Crystal, Symmetry, System, Functional, Defect formation enthalpy ΔHf [eV]
VTaO4, No. 109, "neutral tantalum vacancy, 36-atom cell, from the pure elements", DFT (PBEsol), 5.0